r2SCAN with a full core hole gives an O atom (neighbours Ga at 1.97 Å (which has 5 O), In at 2.10 Å (5 O), In at 2.29 Å (5 O), In at 2.33 Å (5 O)) in amorphous In-Ga-O with In:Ga = 1:1 (defect-free, quenched sample 1, rearranged to a lower form, 1 eV broadening, energy scale calibrated to ZnO's measured peak) (remark: not checked against measurements; a learned potential made the glass) an O K-edge absorption intensity at the top of peak 1 of 4 (as a cross section) of 0.86 Mb, a σ_peak (O K-edge, 2nd of 4 peaks) of 0.91 Mb, an oxygen K-edge X-ray absorption cross section at peak 3 of 4 of 0.74 Mb and a σ_abs at the 4th of 4 O K-edge maxima of 0.76 Mb.
harmonic transition-state theory on rev-vdW-DF2 gives CHCHCHCCCHO* + O* → CCHCHCCCHO* + OH* on Ir(211) (remark: this method missed its lab check on barriers) a log10 of the forward rate constant in site⁻¹ s⁻¹ at 200 °C and unit coverages of -4.2, a log10 of the forward rate constant in site⁻¹ s⁻¹ at 300 °C and unit coverages of -1.2, a log10 of the forward rate constant in site⁻¹ s⁻¹ at 400 °C and unit coverages of 0.9 and a log10 of the reverse reaction rate per site in s⁻¹ at unit coverages and 300 °C of -2.1.
LDA predicts that tetragonal P42/nmc HfO₂ with Te substituting 3.12% of the cations (stress-free, one quasi-random Hf31TeO64 cell) (remark: not checked against measurements) has a theoretical E_gap (counting any defect levels) of 3.65 eV.
r2SCAN+rVV10 predicts that the reaction OH(surface) + 1/2 Cl2(g) → Cl(surface) + 1/2 O2(g) + 1/2 H2(g) on α-cristobalite SiO₂(101) bearing 4.9 single silanols per nm², after substitution of 0.6 OH per nm² by Cl (1.63 nm² cell) (remark: not checked against measurements) has an average reaction energy from zero to this coverage of 1.69 eV.